A recoiling O atom in O2 Si1 (α-quartz form, 0 K, 180-atom system, one knock-on event transferring 17.2 eV in the [1 -0.75 -0.25 0.2] direction to an atom with 2 bonded Si neighbours, aimed 66° away from one, initial line of flight missing the O site 3.0 Å ahead by 1.4 Å) was studied in PBEsol on r2SCAN geometries (remark: not checked against measurements; may be off, as a trajectory didn't conserve energy well), where its trajectory maximum of E_pot − E_pot(perfect crystal) equals 12.80 eV. A recoiling C atom in C1 Si1 (F-43m) (single 20.6 eV recoil event, 4 Si nearest neighbours, 184-atom supercell at 0 K, initial velocity ~3° from [111] and 68° from the vector to one of those neighbours, aimed to miss the Si atom 3.2 Å ahead by 1.6 Å) was studied in HSE06 on r2SCAN geometries (remark: not checked against measurements), where its trajectory maximum of E_pot − E_pot(perfect crystal) equals 17.73 eV.